Computed values

Within r2SCAN, Sc₅Te₃ (P6₃/mcm) is found to have a nearest-neighbour Sc–Te distance of 2.87 Å and a distance between nearest scandium atoms of 2.90 Å.
Within r²SCAN+rVV10, C₂H₆AlBr₃Te (Pbcm) is found to have a formation energy of -0.48 eV per atom.
Within r2SCAN, Pd₄Zn₃Al₂ (C2/m) is found to have a 400–700 nm absorption cross section per volume of a sphere in water in the small-particle limit of 28 μm²/μm³ and a 700–1350 nm absorption cross section per volume of a sphere in water in the small-particle limit of 4.1 μm²/μm³.
Within r2SCAN, HgPdRh₂O₆ (Cmmm) is found to have a mean atomic volume of 11.5 A^3/atom.
AgRh(SO₄)₂ (C2/m) was studied in r²SCAN with spin–orbit coupling, where its spin-orbit-induced spin splitting in the valence band equals 0.00 meV, its spin-splitting parameter α of the valence band equals 0.00 eV Å, its conduction-electron spin splitting equals 0.00 meV and its linear spin-splitting coefficient of the conduction band equals 0.00 eV Å.
CsLi₂ErI₆ (R-3) was studied in r²SCAN+rVV10, where its nearest-neighbour Li–I distance equals 2.97 Å, its nearest-neighbour Er–I distance equals 2.99 Å and its nearest-neighbour Cs–I distance equals 3.81 Å.
Within r2SCAN, Sc₂CoNi (P4/mmm) is found to have a shear modulus of 61.8 GPa, a modulus of elasticity in tension of 155 GPa, a Poisson's ratio (μ) of 0.26, a calculated density of 5.50 g cm⁻³, a K of 107 GPa and a universal anisotropy index (5G_V/GR + KV/KR − 6) of 0.01.
Within r2SCAN, CaLa₂PdPt₂Sn₃ (Amm2) is found to have a 5d orbital population per Pt atom (occupied states) of 9.1, a Pt 5d-band center vs. EF (occupied states) of -3.29 eV, a 5s orbital population per Sn atom (occupied states) of 1.4, a Sn 5s-band center vs. EF (occupied states) of -7.46 eV, a 5p orbital population per Sn atom (occupied states) of 2.9 and a Sn 5p-band center vs. EF (occupied states) of -2.66 eV.
Within r²SCAN+rVV10, Rb₄LiPa₃Te₈ (R-3m) is found to have a plasma frequency of 0.81 eV, an rms electron group velocity at EF of 1.44 ×10⁵ m/s, a product of resistivity and mean free path of 113 ×10⁻¹⁶ Ω m², a lowest plasma frequency ωp of 0.16 eV, a largest principal plasma frequency of 0.98 eV and a resistivity scaling figure of merit ρλ for the best axis of 76.6 ×10⁻¹⁶ Ω m².
CaZn₂Al₆ (P4/mmm) was studied in r2SCAN, where its 400–700 nm absorption cross section per volume of a sphere in water in the small-particle limit equals 6.4 μm²/μm³ and its 700–1350 nm absorption cross section per volume of a sphere in water in the small-particle limit equals 2.2 μm²/μm³.
Within r2SCAN, MoMnRh₂ (I4/mmm) is found to have a bulk modulus B of 219 GPa.
Within HSE06, CsTl2WBr8 (P2/m) is found to have a calculated electronic band gap of 0.21 eV.
Within r2SCAN, Y₃Ru₂Pt (P4/mmm) is found to have a Vzz(Ru) of 0.98 ×10²¹ V/m², a Ru-site field-gradient asymmetry parameter of 0.00, a magnitude of e²qQ/h at the Ru site of 10.9 MHz and a max. NQR freq. (Ru) of 3.27 MHz.
Sr₃B₂S₆ (C2/c) was studied in HSE06, where its calculated Eg^dir equals 3.34 eV and its calculated Eg^SOC equals 3.28 eV.
YbGa₂H₂ (P-3m1) was studied in r2SCAN, where its real permittivity ε′ at 633 nm equals 13 and its Im(ε) at 633 nm equals 14.
TaVMoRu (P4mm) was studied in r2SCAN, where its formation energy equals -0.31 eV per atom.
Within HSE06, PbZrO₃ (PZO) (Pnma) is found to have a calculated Eg^dir of 3.72 eV, a calculated Eg^SOC of 3.37 eV and a calculated lowest direct energy gap with spin–orbit effects of 3.39 eV.
Ba₄As₂P (I-42d) was studied in r²SCAN+rVV10, where its average QTAIM atomic volume of Ba equals 28.6 Å3, its average QTAIM atomic volume of As equals 42.1 Å3 and its average QTAIM atomic volume of P equals 40.1 Å3.
C₄H₈N₂O (P2₁/c) was studied in HSE06, where its calculated Eg^dir equals 6.29 eV and its calculated Eg^SOC equals 6.29 eV.
Within r2SCAN, Ni₃Ga₄ (Ia-3d) is found to have an unscreened Drude ħω_p of 3.50 eV, a lowest plasmon frequency of 15.28 eV, a plasmonic figure of merit −ε′/ε″ at 633 nm of 0.20, a solar absorptance at zero transmittance of 42 %, a visible light transmission (VLT) through a 10 nm film of 34 % and a mean interband ε″ (800–2500 nm) of 37.
Within HSE06, LaSiP₃ (P2₁/c) is found to have a calculated Eg^dir of 1.58 eV and a calculated Eg^SOC of 1.27 eV.
Mg8Pt2Sn (C2/m) was studied in r2SCAN, where its unscreened Drude ħω_p equals 5.06 eV, its smallest eigenvalue of the unscreened plasma frequency tensor equals 4.53 eV, its lowest plasmon frequency equals 12.65 eV, its plasmonic figure of merit −ε′/ε″ at 633 nm equals 0.56, its solar absorptance at zero transmittance equals 30 % and its visible light transmission (VLT) through a 10 nm film equals 21 %.
Sr₂Ag₃Zn (Fmmm) was studied in r2SCAN, where its L* equals 85, its CIELAB red-green coordinate a* equals -4, its b* value equals -1 and its metric chroma C*ab equals 5.
LaAgPF (P4/nmm) was studied in r2SCAN, where its nearest-neighbour La–F distance equals 2.58 Å and its nearest-neighbour Ag–P distance equals 2.68 Å.
Within r2SCAN, Y₃Pd₄In₂ (C2/m) is found to have a mean Bader charge on yttrium atoms of 1.69 e, a mean Bader charge on palladium atoms of -1.24 e and a mean Bader charge on indium atoms of -0.06 e.
Within r²SCAN+U shifted to the HSE06 gap, Cs₂Mn(SO₄)₂·6H₂O (P2₁/c) is found to have a direct-transition absorption onset at α = 1 × 10⁴ cm⁻¹ of 7.30 eV, a calculated offset of the absorption onset above the band gap of 1.88 eV, a direct-transition absorption onset at α = 10 × 10⁴ cm⁻¹ of 8.73 eV, a direct optical absorption coefficient α at λ = 589 nm of 0.00 per μm and a limiting efficiency of a 0.5-micrometre-thick solar cell based on the direct absorption spectrum of 0.0 %.
Within r2SCAN, Na₂OsO₅(O₂) (P2₁) is found to have a magnetization M of 0.20 μ_B/atom.
HgFe₂Br₆Cl₂ (P-3) was studied in r²SCAN+U+rVV10, where its VB1–VB2 splitting in the spin channel of the VBM equals 0.01 eV.
Ga₂BiAs (R3m) was studied in r²SCAN+rVV10, where its wavelength of the reflectance dip equals 560 nm and its reflectance at the dip equals 40 %.
Fe₁₂CoGe₃ (Pm-3m) was studied in r2SCAN, where its interband contribution to ε2 at 0.5 eV equals 57, its interband contribution to ε2 at 0.75 eV equals 31, its interband contribution to ε2 at 1 eV equals 28, its interband contribution to ε2 at 1.25 eV equals 22, its interband contribution to ε2 at 1.5 eV equals 18 and its interband contribution to ε2 at 2 eV equals 21.
Within r²SCAN shifted to the HSE06 gap, Eu₂BrClF₂ (P4mm) is found to have an ordinary refractive index at 589 nm of 1.86 and a n (E ∥ c, λ = 589 nm) of 1.81.
Within r2SCAN, Ti₆IrPd (Pm-3) is found to have a distance between nearest titanium atoms of 2.49 Å, a nearest-neighbour Ti–Ir distance of 2.81 Å and a nearest-neighbour Ti–Pd distance of 2.82 Å.